Computed values

When the band of the C-H stretch of CH bonded to two O (one mode per cell) at the reacting site after the step O-Ru(C5H5)* + HCOOH → O-Ru(O2CH)* + CpH (earlier: RuCp2 binds at O-H and loses Cp as CpH) on α-cristobalite SiO2(101) with 4.9 single silanols per nm² (1.6 nm² cell) is calculated with rev-vdW-DF2 (remark: the product may have lower forms), the mean bond length ⟨r⟩ of the stretching bonds is 1.102 angstrom.

We ran PBEsol on the band of the O-H stretch of OH bonded to Hf (one mode per cell) at the reacting site before the step O-H* + MoF6 → O-MoF5* + HF on hydroxylated monoclinic HfO2(-111) with terminal and bridging OH densities of 2.3 and 2.3 nm⁻² respectively (cell area 1.3 nm²) (remark: other bonds also changed, which the equation doesn't show) and found that its mean bond length ⟨r⟩ of the stretching bonds is 0.972 angstrom.